Crystal	Space group	Case	Functional	Remark	Result
TaMo4	I4/m	-	DFT (PBEsol)	-	calculated energy gap 0.00 eV
CrTiSi3C5	P3m1	+1% equibiaxial strain in (0001)	PBEsol+DMFT	-	maximum long-time d-shell magnetic moment in the paramagnetic phase 1.849 μ_B; largest instantaneous d-shell magnetic moment 2.450 μ_B
Ga4In2PSb5	P3m1	+2.4% equibiaxial strain in (11-20)	MACE-MPA-0 (machine-learned potential)	without LO-TO splitting	highest Γ-point phonon frequency 314 cm^-1
tungsten trisulfide	Imma	-	HISS	-	mean atomic volume 18.8 A^3/atom